First-principles data

Task: estimate the PBEsol ΔSCF on r²SCAN+rVV10 geometries result for an N atom (bonded to 2 C and Si, and to Si of the surface; one of 2 alike) of intact adsorbed SiH2(NMe2)2 on p(2×2) asymmetric-dimer reconstruction of clean Si(100) (surface concentration Γ = 0.85 nm⁻²) (remark: not checked against measurements; partly dissociated, with a bond stretched by over 18%).
Answer: core-level N 1s binding-energy shift (relative to N bonded to 2 C and Si in gaseous SiH2(NMe2)2) 0.28 eV

Task: estimate the RPBE ΔSCF on r²SCAN+rVV10 geometries result for an N atom (bonded to H and 2 C, and to Ru of the surface) of intact adsorbed imidazole on clean Ru(0001) surface (surface concentration Γ = 0.99 nm⁻²) (remark: not checked against measurements).
Answer: core-level N 1s binding-energy shift (relative to N bonded to H and 2 C in gaseous imidazole, after adding the adsorbate-free surface's work function) -1.57 eV

Q: What does PBEsol ΔSCF on r²SCAN+rVV10 geometries give for an N atom (in F2N; bonded to 2 F, and to C of the surface) of reacted NF3 (split into CH3F2N (with CH3 from the slab, with no bond to the surface) and F (on Si)) on amorphous SiO2 with 4.1 Si-CH3 per nm² (coverage 0.69 per nm²) (remark: not checked against measurements; one small patch, and a learned potential made the glass; other products may be lower)?
A: The N 1s binding energy shift relative to N bonded to 3 F in gas-phase NF₃ is -4.35 eV.

Task: estimate the r²SCAN ΔSCF on r²SCAN+rVV10 geometries result for an N atom (bonded to 3 H, and to Si of the surface; donating an H bond to N) of intact adsorbed NH3 on amorphous Si3N4 with 4.3 NH2 and 4.3 NH per nm² (coverage 0.86 per nm²) (remark: not checked against measurements; one small patch, and a learned potential made the glass; the surface is metastable, as it has a lower form).
Answer: N 1s binding energy shift relative to N bonded to 3 H in gas-phase NH₃ -0.90 eV, ΔBE_initial(N 1s) vs. N bonded to 3 H in NH₃(g) 1.22 eV and final-state term of ΔBE(N 1s) vs. gas-phase NH₃ (reference N bonded to 3 H) -2.12 eV

Task: estimate the HSE06 ΔSCF on r²SCAN geometries result for C on N's site next to P on Si's site in Si2N2O in Cmc21 (charge 0, atom: N with 1 P at 1.67 Å and 2 Si at 1.74 to 1.77 Å, 1.7 Å from the defect) (remark: such values missed their lab check).
Answer: change in nitrogen 1s binding energy from its perfect-crystal value 0.64 eV

Task: estimate the r²SCAN ΔSCF result for an oxygen vacancy defect paired with nitrogen substituting for oxygen in α-aluminum oxide (charge -1, atom: N with 4 Al at 1.82 to 1.88 Å, part of the defect) (remark: such values missed their lab check).
Answer: N 1s binding energy minus that of nitrogen substituting for oxygen in charge state -1 0.18 eV, initial-state N 1s binding-energy shift with respect to the N_O defect with charge -1 0.37 eV and final-state relaxation contribution to the N 1s BE shift (reference: N on the O sublattice at charge -1) -0.19 eV

Q: What does PBEsol ΔSCF on r²SCAN geometries give for an N atom (bonded to 1 Al at 1.83 Å and 4 Ta at 2.13 to 2.16 Å; bonded to the added Al; 1.5 Å into the electrode from the electrode's outer plane) at Al on Ta's site (0.3 Å outside the electrode's outer plane) in a stack of TaN(001)–amorphous Al₂O₃–TaN(001) junction with O added at an areal density of 4.8 nm⁻² (remark: atoms' shifts narrowly missed their lab check; one small model of the interface; the stack has a lower, rebuilt form)?
A: The N 1s chemical shift relative to the same atom in the absence of the defect is -1.06 eV, the initial-state N 1s binding energy shift relative to the same atom in the defect-free structure is -1.22 eV and the final-state contribution to the N 1s core-level shift relative to the same atom without the defect is 0.16 eV.

Q: What does PBEsol ΔSCF on r²SCAN+rVV10 geometries give for an N atom (bonded to 2 N, and to Ti of the surface) of intact adsorbed benzotriazole on bare, unpassivated (100) TiN (surface concentration Γ = 0.86 nm⁻²) (remark: not checked against measurements)?
A: The core-level N 1s binding-energy shift (relative to N bonded to 2 N in gaseous benzotriazole, after adding the adsorbate-free surface's work function) is -3.43 eV.

Q: What does HSE06 ΔSCF on r²SCAN geometries give for the boron self-interstitial in c-boron nitride (charge -1, atom: N with 3 B at 1.32 to 1.37 Å, 1.3 Å from the defect) (remark: such values missed their lab check)?
A: The change in nitrogen 1s binding energy from its perfect-crystal value is -4.62 eV.

Q: What does HSE06 ΔSCF give for an N atom (bonded to 3 Si at 1.68 to 1.87 Å; 0.0 Å from the defect's centre; 0.7 Å into the Si from the interface) at an N dangling bond (backed by two Si) (charge +1; 0.7 Å into the Si from the interface) in a stack of Si3N4 on Si(001) (remark: atoms' shifts narrowly missed their lab check; one small model of the interface; includes this model's interface dipole)?
A: The nitrogen 1s binding energy minus its average over the interior of the amorphous Si₃N₄ lacking the defect is 0.52 eV.

Task: estimate the PBEsol ΔSCF on r²SCAN geometries result for a nitrogen vacancy defect paired with boron substituting for aluminum in aluminum nitride (charge +3, atom: N with 1 B at 1.53 Å and 3 Al at 1.97 to 1.98 Å, 1.5 Å from the defect) (remark: such values missed their lab check).
Answer: change in nitrogen 1s binding energy from its perfect-crystal value 2.04 eV

Task: estimate the r²SCAN ΔSCF on HSE06 geometries result for an N atom (bonded to 1 H at 1.02 Å and 2 Si at 1.74 to 1.75 Å; 4.6 Å into the amorphous Si2N2O from the interface) in a stack of Si₂N₂O/Si(001) (remark: atoms' shifts narrowly missed their lab check; one small model of the interface).
Answer: N 1s binding energy shift relative to the average inside the amorphous Si₂N₂O 0.62 eV

Q: What does PBEsol ΔSCF on r²SCAN+rVV10 geometries give for a surface N atom (bonded to 4 Ga; 2.6 Å below the surface's top heavy atom; one of 12 alike) of GaN(0001) slab with a mixed top termination of 75% Ga–NH₂ and 25% Ga–NH₃ (remark: its lab check passed, but had no case like this; the slab has an unscreened polarization field; the slab's own field lowers the top's lines by roughly 0.2 eV against the substrate's)?
A: The nitrogen 1s core-electron binding energy shift (ΔCEBE) from the same level in the substrate is -0.01 eV.

Q: What does PBEsol ΔSCF on r²SCAN+rVV10 geometries give for an N atom (bonded to 2 C and Zr; accepting an H bond from O) of intact adsorbed Zr(NMe2)4 on amorphous HfO2 with 6.7 OH per nm² (coverage 0.84 per nm²) (remark: not checked against measurements; one small patch, and a learned potential made the glass; at best metastable, as a reacted form is lower; a bond of the surface opens)?
A: The N 1s core-level shift relative to N bonded to 2 C and Zr in gas-phase Zr(NMe2)4 is -0.27 eV.

Task: estimate the HSE06 ΔSCF on r²SCAN+rVV10 geometries result for an N atom (in C2H6N; bonded to 2 C, and to Si of the surface) of reacted Sn(NMe2)4 (split into C6H18N3Sn (on Ge) and C2H6N (on Si)) on H:Si₀.₅Ge₀.₅(100)-(2×1) with both atoms of every dimer singly H-terminated (surface concentration Γ = 0.82 nm⁻²) (remark: not checked against measurements; one random arrangement of the alloy; other products may be lower).
Answer: N 1s BE shift vs. N bonded to 2 C and Sn in Sn(NMe2)4(g) -0.66 eV

Task: estimate the r²SCAN ΔSCF on r²SCAN+rVV10 geometries result for an N atom (in C2H6N; bonded to 2 C, and to 2 Zn of the surface) of the adsorbed product of the step SiMe3(NMe2) → SiMe3* + NMe2* on bare wurtzite ZnO(10-10) (coverage 0.75 per nm²) (remark: not checked against measurements; the product may have lower forms).
Answer: N 1s core-electron binding energy (CEBE) relative to that of N with 2 C and one Si as bonded neighbours in the free Me3SiNMe2 molecule -0.66 eV, initial-state contribution to ΔE_B(N 1s), referenced to the N site with one Si and 2 C neighbors in (CH3)3SiN(CH3)2(g) 1.23 eV and final-state contribution to the N 1s core-level shift relative to N bonded to 2 C and Si in gas-phase SiMe3(NMe2) -1.89 eV